Computed values

We ran r²SCAN on r²SCAN+rVV10 geometries on the adsorbed product of the step H2 → H* + H* (H2 dissociates at a bond to H) on bare (111)-oriented silver surface (coverage 0.87 per nm²) (remark: the product may have lower forms) and found that its Φ (with adsorbate) is 4.51 eV. We ran optB88-vdW//rev-vdW-DF2 on the reaction Ru(cymene)(tmm)* → Ru(cymene)* + tmm* on Ru(0001) precovered with 7.5 O per nm² (1.59 nm² cell, cymene: p-cymene, tmm: trimethylenemethane) (remark: the same calculation in rev-vdW-DF2 missed its lab check on clean surfaces' barriers; only an estimate, as no saddle converged) and found that its activation barrier relative to the adsorbed reactant is 0.21 eV. When a H_i-H_i pair in o-HfO2 in Pca2_1 (charge -2, C1 symmetry, local vibrational mode: the 2nd highest of 6) is calculated with r2SCAN, the harmonic isotopic wavenumber shift for H → D substitution at both H sites of the defect is -467.2 cm⁻¹ and the H/D wavenumber ratio in the harmonic approximation on deuteration of both of the defect's hydrogen atoms is 1.403. When Mg on Ge's site in α-quartz GeO2 in P3121 (net spin 1 μB at charge -1 and 0 μB at charge -2) is calculated with HSE06, the double acceptor level (1-/2-) above Ev is 2.86 eV and the double acceptor level (1-/2-) below Ec is 2.72 eV. Experimentally, Ga1 P1 (zincblende, F-43m) has a defect level above the valence band of 0.203 eV (for Si, acceptor). When Si_P in Ga1 P1 (in its lowest form at each charge) is calculated with HSE06 (remark: not checked against measurements), the acceptor level (0/1-) above Ev is 0.17 eV, the pressure coefficient of the (0/-1) transition level relative to the valence band maximum is -3 meV/GPa and the pressure coefficient of the energy separation from the (0/-1) level up to the CBM is -17 meV/GPa. We ran r2SCAN on Cu on La's site in hexagonal La2O3 in P-3m1 (remark: the spin is unsure; a lower state may be missing) and found that its number of unpaired spins in charge state -4 is 0.0. We ran PBE0-D3(BJ)//ωB97X-D3(BJ) on the gas-phase ion-pair formation e⁻ + Co(CO)2(NO)(PMe3) → Co(CO)2(PMe3)⁺ + NO⁻ + e⁻ (remark: not checked against measurements) and found that its thermochemical reaction threshold ΔE(0 K) is 7.82 eV. We ran PBEsol on HSE06 geometries on Mn on Ga's site next to interstitial F in wurtzite GaN in P63mc (charge +2, spin 1/2, about Cs symmetry, nucleus: Ga with 4 N at 1.92 to 2.01 Å, 3.04 Å from the atom with the most spin, mean of 2 alike) (remark: may be spin-contaminated; the isotropic part lacks core polarization) and found that its isotropic hf interaction constant a of ⁶⁹Ga is 34.0 MHz and its ⁶⁹Ga anisotropic hyperfine parameter b (A∥ = a + 2b) is 3.22 MHz. When Pd on C's site in C in Fd-3m (charge -2, spin 1, about C3v symmetry, nucleus: Pd with 12 C at 1.88 to 2.56 Å, part of the defect and with the most spin) is calculated with HSE06, the Voronoi spin population of the atom is 0.645 electrons, the s contribution to the site's PAW-sphere spin magnetisation is -0.003 electrons, the local p-channel spin population (PAW-sphere projection) is 0.117 electrons, the atomic d spin population ρd (PAW sphere) is 0.454 electrons and the Nf↑ − Nf↓ in the atom's PAW sphere is 0.002 electrons. When one Ar atom in non-crystalline As2Se3 (at one cell's bottleneck, centred 2.15 Å from the nearest atom of the undisturbed glass, closest contact Ar to Se 3.10 Å, at the transition state) is calculated with r²SCAN+rVV10 (remark: a learned potential made the glass; one of the path's saddles is unconfirmed, so the barrier may be too low; a lower path may be missing; the top is approximate, as no saddle converged), the harmonic vibrational frequency of the guest's highest mode with the glass atoms frozen is 160 cm⁻¹ and the harmonic vibrational frequency of the guest's 2nd highest mode with the glass atoms frozen is 130 cm⁻¹. We ran r2SCAN on a H_i-Va_Si pair in zircon-type ZrSiO4 (charge -3) (remark: such values missed their lab check) and found that its initial-state O 1s core-level shift (CLS, binding-energy scale) from pristine bulk for one atom in the shell 3.3 Å from the defect center, higher in value of the shell's 2 site classes is -0.68 eV, its initial-state shift in Si 2p core-electron binding energy (ΔCEBE) from its perfect-crystal value, for a single atom 3.4 Å from the defect center is -0.71 eV, its initial-state shift in O 1s core-electron binding energy (ΔCEBE) from its perfect-crystal value, for a single atom 3.4 Å from the defect center is -0.81 eV and its initial-state shift in O 1s core-electron binding energy (ΔCEBE) from its perfect-crystal value, for a single atom 3.7 Å from the defect center is -0.85 eV. We ran r²SCAN+rVV10 on the band of the antisymmetric N-C stretch of CH3 bonded to N (mixed with the bend of CH bonded to two C and Hf; rock of CH3 bonded to N; the 3rd highest in wavenumber of 3 such; one mode per cell) at the reacting site after the step HfCp(NMe2)3 → Hf(C5H5)(NMe2)2* + NMe2* on unpassivated Si(100) reconstructed into asymmetric dimers with p(2×2) periodicity (1.2 nm² cell) (remark: not checked against measurements; the product may have lower forms) and found that its IIR per cell (E ⊥ surface) is 1.7 km/mol.